Computed values

Compound & Method & Remark & Thermochemical threshold at 0 K [eV] \\
\hline
Cl⁺ fragment ion production via e⁻ + TeOCl → TeO + Cl⁺ + 2e⁻ in the gas phase & r²SCAN-D4//ωB97X-D3(BJ) & not checked against measurements & 15.65 \\